First-principles data

Si2N2O with an amorphous structure, reaction Si-O + H2O → Si-OH + H-O of one molecule with one Si-O bond, with the unreacted molecule next to a single site chosen for low TS energy (bond length 1.63 Å, attacked Si bound to 3 O and 1 N, leaving O bound to 2 Si at 122° to the bond) by r2SCAN+rVV10 (remark: a learned potential made the glass) → Si(attacked)–O(leaving) distance 1.68 Å, distance of the molecule's oxygen atom from the attacked silicon atom 1.91 Å, O(molecule)–H(transferred) distance 0.98 Å, distance d(O–H) between the leaving and transferred atoms 2.28 Å
reaction NbBr2(g) + e⁻ → NbBr⁺(g) + Br⁻(g) + e⁻ by B2GP-PLYP-D3(BJ)//ωB97X-D3(BJ) (remark: not checked against measurements) → thermochemical reaction threshold ΔE(0 K) 8.26 eV
amorphous In-Ga-Zn-O (In:Ga:Zn = 1:1:2), 36 Zn atoms, pristine, quenched model 2 by r2SCAN (remark: not checked against measurements; a learned potential made the glass) → average initial-state Zn 1s binding energy shift of the 29 atoms coordinated by 4 O, relative to the average over all Zn atoms -0.01 eV, average initial-state Zn 1s binding energy shift of the 5 atoms coordinated by 5 O, relative to the average over all Zn atoms -0.17 eV
InGaZnO4 (P2/m), zinc on the gallium site next to substitutional tin on the gallium site, cation-ordered structure, lowest-energy configuration for each charge state by HSE06 (remark: not checked against measurements) → hydrostatic strain-induced shift in formation energy for charge state q = 0 at ΔV/V = -1.5% 167 meV, hydrostatic strain-induced shift in formation energy for charge state q = 0 at ΔV/V = +1.5% -163 meV, strain-induced shift in formation energy under -2% in-plane biaxial strain on (001), charge state q = 0 169 meV, strain-induced shift in formation energy under +2% in-plane biaxial strain on (001), charge state q = 0 -118 meV, ΔE^f (q = 0, σ ∥ [100], ε = -1%) 12 meV, ΔE^f (q = 0, σ ∥ [100], ε = +1%) -12 meV
non-crystalline SiO2 with 4.1 surface OH per nm², reaction O-H* + SiH(NMe2)3 → O-SiH(NMe2)2* + HNMe2 (first ligand exchange), cell cross-section 1.45 nm² parallel to the surface by r2SCAN+rVV10 (remark: one patch of a glass that a learned potential made; the saddle covers only a later part of the step) → ZPE correction to the activation barrier, relative to the adsorbed state 0.04 eV, ZPE correction to the apparent activation barrier, measured from the separated reactants 0.08 eV
O2 on C2H5/Ru(0001) at a precoverage of 5.9 C2H5/nm², 1.02 nm² of surface per periodic cell by rev-vdW-DF2 (remark: this method missed its lab check on clean surfaces; an adsorbed state may be short-lived) → surface binding energy of the adsorbate, E_b (negative if bound) -1.90 eV
amorphous In-Ga-Zn oxide (In:Ga:Zn = 4:2:3), Ga atom (bonded to 4 O; 3.78 Å from the defect) at an O vacancy (charge +2; the missing O was bonded to 2 In and 1 Ga; nearest metals In at 2.3 Å, In at 2.3 Å, Ga at 2.4 Å, Zn at 2.6 Å and Zn at 3.4 Å) by LAK on r2SCAN geometries (remark: such values missed their lab check; a learned potential made the glass) → gallium-71 quadrupolar coupling C_Q 15.8 MHz
isolated neutral Ga–Au atom pair, best candidate found for the electronic ground state by scalar-relativistic r2SCAN → highest occupied molecular orbital (HOMO) energy at r = 0.8 Å -5.04 eV, highest occupied molecular orbital (HOMO) energy at r = 0.9 Å -5.32 eV, highest occupied molecular orbital (HOMO) energy at r = 1 Å -5.14 eV, highest occupied molecular orbital (HOMO) energy at r = 1.1 Å -4.38 eV, highest occupied molecular orbital (HOMO) energy at r = 1.2 Å -4.05 eV, highest occupied molecular orbital (HOMO) energy at r = 1.3 Å -4.38 eV
gaseous RuCl(OH), name: chloro(hydroxo)ruthenium by binary-encounter-Bethe (BEB) theory on Hartree-Fock orbitals with an ωB97M-V threshold (remark: not checked against measurements; Hartree-Fock's electronic state may differ from DFT's) → maximum total electron-impact ionization cross section 9.48 Å², electron energy at the ionization cross section maximum 80 eV
a-HfO2 on monolayer MoS2, Hf atom (bonded to 5 O at 1.93 to 2.42 Å and 1 S at 2.92 Å; 1.4 Å into the amorphous HfO2 from the interface) in a stack by r2SCAN ΔSCF on HSE06+D3(BJ) geometries (remark: atoms' shifts narrowly missed their lab check; one small model of the interface; the frozen core made Hf's shifts 21% too large in test molecules) → ΔE_B(Hf 4f) referenced to the average line position inside the a-HfO2 layer -0.17 eV
interstitial O near the interface of amorphous Al2O3 on bixbyite In2O3(001), 1.9 Å into the amorphous Al2O3 from interface 2, bonded to 2 Al + 1 In at charge +2, bonded to 4 Al at charge -2 by TASK (remark: one site in one model; the defect moves or rebonds away from this site; the same calculation in HSE06 missed its lab check) → ε(0/-2) − E_VBM of bixbyite In2O3 1.63 eV
NH2NH adsorbed on Mo(110) precovered with 3.6 Br per nm², 1.12 nm² cell by rev-vdW-DF2 → net adsorbate charge (Bader partitioning of the electron density) -0.48 e, work function shift upon adsorption -0.51 eV, top harmonic vibrational frequency of the adsorbed species 3336 1/cm
NiAl (Pm-3m), brittle cleavage parallel to the (211) crystallographic plane, nickel and aluminum in the top layer of each fracture surface, split between planes spaced 1.17 Å apart by r2SCAN → cleavage stress σ at an opening of 0.15 Å (unrelaxed) 15.3 GPa, cleavage stress σ at an opening of 0.3 Å (unrelaxed) 24.4 GPa, cleavage stress σ at an opening of 0.45 Å (unrelaxed) 28.0 GPa, cleavage stress σ at an opening of 0.6 Å (unrelaxed) 28.9 GPa, cleavage stress σ at an opening of 0.8 Å (unrelaxed) 27.6 GPa, cleavage stress σ at an opening of 1.05 Å (unrelaxed) 23.4 GPa
monoclinic HfO2 (P21/c), Te on O's site, on the O site with 3 Hf neighbours at a mean 2.08 Å, net spin 1 μB at charge +1 and 0 μB at charge 0 by DD-r2SCAN (remark: it has rearranged away from the named sites; one charge is never the lowest (negative U); such values missed their lab check) → emission linewidth at 0 K for electron capture by the +1 charge state 0.50 eV
dissociative electron capture by gaseous RuF2(OH) to give RuF(OH)⁻ and atomic fluorine by ωB97M-V//ωB97X-D3(BJ) (remark: not checked against measurements) → thermochemical reaction threshold ΔE(0 K) 1.74 eV
Mo-O bond breaking by H2O in the water-solvated MoO2(OH)-OMoO2OH cluster model of MoO3, extra explicit H2O: 3, medium: pure water, reaction: hydrolysis by PBE0-D3(BJ)/SMD//B3LYP-D4 (remark: this method missed its lab check; rough, as its top isn't a saddle; the metal has fewer neighbors than in many solids, so may react far more easily than its film; the metal may hold too few waters; ωB97M-V's barriers on metals are below measured ones; forms with a further bridge, which can be much lower, were left out) → largest free energy barrier at 25 °C measured from the reactants or any preceding minimum 25.6 kJ/mol, log10 of the Eyring rate constant per bond (s⁻¹) in pure water at 25 °C 8.3
(0001)-oriented α-Al2O3 with its surface hydroxylated to 15.3 bridging OH per nm², surface O atom (bonded to H and 2 Al, and to C of the adsorbate; donating 2 H bonds to O; level with the adsorbate-free surface's top heavy atom) beside intact adsorbed CH2, adsorbate coverage of 0.73 per nm² by r2SCAN+rVV10 (remark: at best metastable, as a reacted form is lower) → oxygen–hydrogen bond length 0.99 Å, shortest O–Al bond 1.90 Å, longest O-Al bond distance 2.12 Å, length of the O-C bond to the adsorbed species 1.56 Å, minimum hydrogen–acceptor distance in hydrogen bonds donated to oxygen 1.98 Å
gaseous RuI(CO), name: carbonyliodoruthenium by ωB97M-V//ωB97X-D3(BJ) (remark: a ground state's spin is unsure) → electronic energy of the S = 1/2 state relative to the S = 3/2 state 0.04 eV
layer of SiF adsorbed on the nickel/silicon-terminated (010) face of NiSi (indexed with b < a < c), 1.16 nm² of surface per periodic cell by r2SCAN+rVV10//rev-vdW-DF2 (remark: not checked against measurements) → integral formation energy per adsorbate at 0.9 nm⁻² coverage, vs. HF(g), SiH4(g) and H2(g) -2.20 eV, integral formation energy per adsorbate at 6.9 nm⁻² coverage, vs. HF(g), SiH4(g) and H2(g) -2.25 eV, integral formation energy per adsorbate at 8.7 nm⁻² coverage, vs. HF(g), SiH4(g) and H2(g) -1.98 eV, integral formation energy per adsorbate at 10.4 nm⁻² coverage, vs. HF(g), SiH4(g) and H2(g) -1.79 eV, integral formation energy per adsorbate at 12.1 nm⁻² coverage, vs. HF(g), SiH4(g) and H2(g) -1.60 eV, integral formation energy per adsorbate at 13.0 nm⁻² coverage, vs. HF(g), SiH4(g) and H2(g) -1.49 eV
4H-SiC (P63mc), carbon vacancy defect next to substitutional aluminum on the silicon site, 4H polytype, charge 0, spin 1/2, on the hexagonal site of C and the quasi-cubic site of Si, about Cs symmetry, nucleus: C with 4 Si at 1.87 to 1.89 Å, 1.87 Å from the atom with the most spin by r2SCAN on HSE06 geometries (remark: in a test radical the isotropic part was over 25% off the all-electron value) → isotropic HFCC for ¹³C 24.3 MHz, b(¹³C) (where A∥ = a + 2b) 4.99 MHz
PSG with a cation fraction P/(P + Si) of 1/9 (model Si32P4O74), reaction P-O + HCl → P-Cl + H-O of one molecule with one P-O bond, single 1.6 Å bond picked for low TS energy, attacked P 4-fold coordinated by O, leaving O 2-fold coordinated by P, bond angle at that O 133° by transition-state theory on r2SCAN+rVV10 (remark: not checked against measurements; the glass is a bond-switching model; other bonds change too; the highest of 2 saddles; rough, as the saddle's unstable mode wasn't resolved; a higher saddle may lie on the way; no tunnelling or back reaction) → log10 of the frequency factor in s⁻¹ at 25 °C, zero-point term included 11.3, log10 of the reaction rate constant k in s⁻¹ at 400 °C, starting from the molecular precursor state beside the bond 0.4, log10 of the reaction rate per bond in s⁻¹ at 400 °C, in equilibrium with the gas at 1 bar -5.1, log10 of the frequency factor in s⁻¹ at 400 °C, zero-point term included 11.8, log10 of the reaction rate constant k in s⁻¹ at 900 °C, starting from the molecular precursor state beside the bond 5.4, log10 of the reaction rate per bond in s⁻¹ at 900 °C, in equilibrium with the gas at 1 bar -0.9
amorphous Ga-Zn oxide (Ga:Zn = 1:2), Zn atom (neighbours O at 1.89, 1.96 and 2.03 Å; nearest metal Zn at 2.86 Å; 1.92 Å from the defect) at an O vacancy (charge +1; the missing O was bonded to 1 Ga and 3 Zn; nearest metals Zn at 1.6 Å, Zn at 1.9 Å, Zn at 2.2 Å, Ga at 3.2 Å and Zn at 3.2 Å) by HSE06 on r2SCAN geometries (remark: not checked against measurements; a learned potential made the glass; the isotropic part lacks core polarization; this form is never the stable one in HSE06) → zinc-67 isotropic hyperfine constant 162 MHz, ⁶⁷Zn HFC tensor principal value of least magnitude 152 MHz, ⁶⁷Zn hyperfine tensor eigenvalue of second-largest magnitude 156 MHz, largest-magnitude ⁶⁷Zn A-tensor principal component 179 MHz
amorphous In-Ga oxide (In:Ga = 3:1), In atom (bonded to 6 O; 2.82 Å from the defect) at an O vacancy holding one H (charge -1; as H on metal; the missing O was bonded to 4 In; nearest metals Ga at 1.6 Å, In at 2.2 Å, In at 2.3 Å, In at 2.6 Å and In at 3.7 Å) by r2SCAN (remark: not checked against measurements; a learned potential made the glass; it may ionize in a larger cell; metals trap two of the electrons, and in HSE06 such forms are almost never as stable as charge +1; without the cell's charged background, about 0.2 eV higher per unit of positive charge; with the core hole its sign may differ) → initial-state contribution to the In 1s binding energy shift from the average over In atoms in the defect-free film -0.67 eV, initial-state In 1s core-level binding energy shift relative to the same atom in the defect-free structure 0.12 eV
glassy In2O3, In atom (bonded to 5 O and 1 H; to 6 O without the defect; 2.32 Å from the defect) at an O vacancy holding one H (charge +1; as H on metal; the missing O was bonded to 4 In; nearest metals In at 1.9 Å, In at 2.2 Å, In at 2.3 Å, In at 2.5 Å and In at 3.7 Å) by r2SCAN (remark: not checked against measurements; a learned potential made the glass; without the cell's charged background, about 0.2 eV higher per unit of positive charge; with the core hole its sign may differ) → initial-state contribution to the In 1s binding energy shift from the average over In atoms in the defect-free film 0.20 eV, initial-state In 1s core-level binding energy shift relative to the same atom in the defect-free structure 0.46 eV
the gas-phase reaction BiMe2Et → BiMe2 + Et by a collision-limit estimate on ωB97M-V//PBE0-D3(BJ) (remark: not checked against measurements) → log10 of an upper bound on the high-pressure rate constant in s⁻¹ at 200 °C -2.6, log10 of an upper bound on the high-pressure rate constant in s⁻¹ at 300 °C 1.2, log10 of an upper bound on the high-pressure rate constant in s⁻¹ at 400 °C 3.9
Si(110) at 1 ML H coverage (one H on every top-layer Si), (dimethylamino)trimethylsilane adsorbed, cell footprint 1.25 nm² by r2SCAN+rVV10 → shortest H–H distance between the molecule and the surface 2.29 Å
clean Co(0001), ordered monolayer of the carboxylic acid C7H6O2 (R-COOH → RCOO* + ½ H2, R = phenyl), coverage 3.17 molecules nm⁻², 1 per surface cell by r2SCAN+rVV10 on rev-vdW-DF2 geometries (remark: this kind of calculation missed its lab check; such changes were mostly too negative) → ΔΦ -1.57 eV
Lu- and Ta-codoped o-HfO2 (Pca2₁), Lu at 12.5% and Ta at 12.5% of the cation sublattice, fully relaxed, one Hf24Lu4Ta4O64 special quasirandom structure (SQS), single-domain, x_1 along the long axis and x_3 along P, with P referenced to fluorite by r2SCAN (remark: not checked against measurements) → elastic stiffness coefficient c44 (Voigt notation) 92 GPa, elastic stiffness coefficient c55 (Voigt notation) 86 GPa, elastic stiffness coefficient c66 (Voigt notation) 130 GPa
gaseous Fe(CO)2(NO), name: dicarbonyl(nitrosyl)iron by ωB97X-D3(BJ) → zero-point energy E_ZP 0.614 eV, lowest harmonic frequency 57 1/cm, highest vibrational frequency in the harmonic approximation 2188 1/cm
hydroxylated (-111) surface of monoclinic ZrO2 with 4.5 bridging OH groups per nm², band of the bend of OH bonded to two Zr (the 2nd highest in wavenumber of 4 such; one mode per cell) at the reacting site after the step O-H* + MoO2Cl2 → O-MoO2Cl* + HCl, cell covering 1.3 square nanometres by PBEsol (remark: not checked against measurements; the product may have lower forms; rough, from few k-points) → in-plane IR intensity per cell (x + y) 230 km/mol
wurtzite AlN, chlorine interstitial, in the q = +1 charge state by PBEsol → Cl–N distance to the 2nd nearest N atom 2.23 Å, radial Cl–N force constant k_r (2nd closest neighbouring N atom) 4.0 eV/Å²
aqueous cleavage of the As-O bond of As(OH)2-OAs(OH)2 (a cluster model of the native oxide of a III-V compound of As) by water, neat H₂O, 3 added explicit H₂O, direct route other than the lowest-lying one located, no intermediate adduct by r2SCAN-D4/SMD//B3LYP-D4 (remark: this method missed its lab check) → largest free energy barrier at 25 °C measured from the reactants or any preceding minimum 76.5 kJ/mol